According to RPBE on rescaled r²SCAN geometries, a freestanding (110) thin film (t = 0.23 nm) of Mo1 Si2 (space group I4/mmm) (1 monolayer, 300 K, transport along [1-10]) (remark: not checked against measurements) has a ballistic conductance per unit width of 5.27 G₀/nm, a specific ballistic conductance G_b/A of 1.79 ×10¹⁵ S/m², a ballistic conductance per unit area normalised by its bulk value of 15.4, a conductivity normalised by its bulk value at the same constant τ of 23.4 and a majority-spin fraction of the ballistic conductance of 43 %. At the transition-state theory on CCSD(T)//PBE0-D3(BJ) level, the gas-phase reaction PMe3 + HF → PMe2F + CH4 (remark: not checked against measurements; the barrier from the reactants' complex may be much higher) shows a log10(k_obs/s⁻¹) under pseudo-first-order conditions, 100 Pa co-reactant, 200 °C of -25.3, a log10(k_obs/s⁻¹) under pseudo-first-order conditions, 100 Pa co-reactant, 300 °C of -20.3 and a log10(k_obs/s⁻¹) under pseudo-first-order conditions, 100 Pa co-reactant, 400 °C of -16.7.